First-principles data

Sc3In2Ga3 (P-6m2, #187) was studied in MS2 (remark: doubtful: it includes the strain energy of another functional's geometry), where its heat of formation equals -0.33 eV per atom.